First-principles data

Crystal; Symmetry; System; Functional; Remark; Result
PdSc4O8; Cmmm; -; r2SCAN+U+rVV10; -; calculated electronic band gap 1.83 eV
HfZr2N3; P-3m1; -; r2SCAN+rVV10; -; "shear modulus 164 GPa; E 411 GPa"
cubic spinel zinc indate; -; -; HSE; -; E_form -1.58 eV per atom
Co₂Ta₉S₆ (cobalt tantalum sulfide); P6̄2m; -; GGA-PBEsol; -; "shear modulus 60 GPa; E 158 GPa"
Ti₂NbO₆ (titanium niobium oxide); P3̄1m; -; r²SCAN; -; "highest magnetic moment on any atom 0.25 μ_B; J_s 0.12 T; abs(P(E_F)) 91 %; energy advantage of parallel spin alignment over the best alternative arrangement 10 meV per magnetic atom"
MnPt3; I4/mmm; -; r²SCAN; -; "shear modulus 75 GPa; E 202 GPa"
wollastonite (CaSiO3); P-1; -; r2SCAN+U ΔSCF, scaled to measurement; -; predicted lowest Ce³⁺ 4f → 5d excitation energy 3.68 eV
CuBSeS; Cc; -; r²SCAN; -; "ρ 4.99 g/cm³; energy above the convex hull of competing phases 35 meV atom⁻¹; cohesive energy E_c 4.20 eV per atom"
La5Ru3Ga2; I213; (211) surface; r²SCAN; -; specific surface energy 0.96 J m-2
CaPd₂Si (calcium palladium silicide); Pnma; -; r²SCAN; -; V/N 17.6 Å³/atom
Y₄Mg₃Sn intermetallic; R3̄m; -; r2SCAN+rVV10; 65% if the elements aren't told apart; percentage of total facet area from the dominant form in the equilibrium morphology 34 %
Li₁₁Nb₁₂O₃₆ (lithium niobium oxide); P1; (1 1 4)-oriented surface; r²SCAN; perhaps lowered by a distortion; specific surface energy 0.83 J m-2